Calculated properties

- GaNiKF6 (P312), spins 120° spiral: HSE06 largest atomic spin magnetic moment 1.788 μ_B